Compound; Symmetry; Functional; Cell volume per atom [Å³/atom]
InGaAl2Sb4; I-42m; DFT (PBE); 31